Computed values

Task: estimate the LDA result for Ir4CuAl2Ga (Fmm2).
Answer: average DOS within approximately ±0.4 eV of the Fermi level 0.397 states/eV per atom